Calculated properties

## MoNb₄Ge₃ (I4/mcm, #140)
GGA-PBEsol results
bulk modulus: 205 GPa

## HfZrSi (I4/mmm, #139), on the lattice of ZrTiSi
GGA-PBEsol results
density of states within about 0.2 eV of the Fermi level: 0.482 states/eV per atom
shear modulus (Hill average): 86.96 GPa
Young's modulus (Hill average): 227.1 GPa
elastic constant C11: 262.7 GPa
elastic constant C12: 205.3 GPa
elastic constant C13: 106.3 GPa

## TcF₆ (R3̄, #148), at 2 GPa
rVV10 results
computed band gap: 0.00 eV

## Zr₂HfLuN₄ (P2/m, #10)
GGA-PBEsol results
density: 10.31 g/cm³
mean distance to the nearest neighbour: 2.270 Å
lattice constant a: 5.593 Å
lattice constant b: 3.228 Å
lattice constant c: 5.597 Å
β of the conventional cell: 109.4 °